Calculated properties

FrCsAt2 (space group P4/mmm) by HSE06 -> excess enthalpy over a mechanical mixture of Pm-3m FrAt and Pm-3m CsAt 0.744 meV atom⁻¹